tetragonal Sc₂RuPt₃Si₄ [P-4m2, No. 115] was studied in DFT-r2SCAN, where its field gradient Vzz (Ru) equals 0.80 ×10²¹ V/m².
Sr2Ir3O9 [I23] was studied in DFT-r2SCAN, where its sizes of spin moments (with spin-orbit coupling, Ir) equals 0.20 μB and its net spin moment (with spin-orbit coupling) equals 1.24 μB per formula unit.
Within r²SCAN with HSE06 band edges, La on Ba's site in Ba2NdSbO6 [R-3] (in the growth that favours it most) is found to have a formation energy with Fermi level at valence band top (charge +1) of -2.25 eV and a formation energy with Fermi level at valence band top (charge -1) of 6.57 eV.
Within HSE06 + SOC, electrons in HfRh3B [Pm-3m] is found to have a Seebeck coefficient at 600 K (doping 1e+18 per cm³) of -29 μV/K and a Seebeck coefficient at 600 K (doping 1e+19 per cm³) of -54 μV/K.
Within G0W0 and the Wannier-Mott model, for the lowest exciton, which may be dark or indirect, alpha-cuprous azide (with r2SCAN cell and atomic positions) (remark: with the binding by the Wannier–Mott model) is found to have a computed optical gap of 2.64 eV. As measured, it has a band gap of 4.17 eV.
A missing bismuth atom in trigonal Bi₄SiSe₇ [P-3m1, No. 164] (Wyckoff position 2d (1/3, 2/3, 0.15)) was studied in r²SCAN+rVV10 with HSE06 band edges (remark: further charges may be stable; By its imaginary polar vibration the perfect crystal would distort at 0 K, and these numbers are for the undistorted form), where its transition level above valence band (+1/0) equals 0.29 eV.
monoclinic Rb₂Au₂Se₃ [C2/c, No. 15] was studied in r²SCAN+rVV10, where its field gradient Vzz (Au) equals -50.5 ×10²¹ V/m² and its field gradient's asymmetry (Au) equals 0.07.
Within HSE06 + SOC, Sn4TeS3 [Pm] is found to have a undoped conductivity over relaxation time (300 K) of 6.4e-06 ×10¹⁸ per Ω m s.
tetragonal CePd₂Ge₂ [I4/mmm, No. 139] was studied in DFT-r2SCAN, where its rms displacement at 298 K (Ce, c) equals 0.089 Å, its rms displacement at 298 K (Ce, perpendicular to c) equals 0.082 Å, its rms displacement at 298 K (Pd, c) equals 0.098 Å, its rms displacement at 298 K (Pd, perpendicular to c) equals 0.114 Å, its rms displacement at 298 K (Ge, c) equals 0.091 Å and its rms displacement at 298 K (Ge, perpendicular to c) equals 0.098 Å.
Within DFT-r2SCAN, tetragonal CrMn₂FeN [P4/mmm, No. 123] is found to have a universal anisotropy index of 2.1.
Within DFT-r2SCAN, hexagonal Mg₅Pd₂ [P6₃/mmc, No. 194] is found to have a width of hyperbolic range of 0.00 eV.
orthorhombic Mn₃VO₈ [Cmc2₁, No. 36] was studied in r²SCAN+U, where its rms displacement along one axis at 298 K (Mn) equals 0.057 Å, its rms displacement along one axis at 298 K (V) equals 0.062 Å and its rms displacement along one axis at 298 K (O) equals 0.068 Å.